Formula	Space group	Theory	Result
PbZnTe2	R-3m	MACE-MPA-0 (machine-learned potential)	Voigt–Reuss–Hill shear modulus 10.49 GPa; Young's modulus (Voigt–Reuss–Hill average) 29.23 GPa; stiffness matrix element C11 55.16 GPa; stiffness matrix element C12 43.66 GPa; stiffness matrix element C13 34.66 GPa; stiffness matrix element C33 73.39 GPa
VNiZn	Imm2	PET-OMat-S (machine-learned potential)	Voigt–Reuss–Hill shear modulus 50.83 GPa; Young's modulus (Voigt–Reuss–Hill average) 138.0 GPa; isotropic Poisson ratio (VRH) 0.357; longitudinal sound velocity vl (polycrystalline) 5.431 km s⁻¹; vt (polycrystal) 2.559 km s⁻¹; θD^el 369.6 K